DFT results

Compound; Space group; Method; Elastic stiffness c33 [GPa]; Elastic stiffness c44 [GPa]; Voigt-Reuss-Hill Poisson ratio ν_VRH; Polycrystalline longitudinal elastic wave velocity v_l [km s⁻¹]; Polycrystalline transverse sound velocity [km s⁻¹]; Θ_D (elastic) [K]
CuNiZr4; P4/mmm; HSE06; 157.1; 56.26; 0.312; 5.088; 2.659; 332.2
Mo2WZrSi8; P4/mmm; HSE06; 435.6; 200.6; 0.169; 7.904; 4.990; 678.4
Al2Nb3; P4/mbm; HISS; 284.4; 141.6; 0.230; 7.187; 4.255; 547.9
ordered Hf0.5Zr1.5Ag; P4mm; HSE06; 140.4; 67.03; 0.299; 4.471; 2.396; 287.5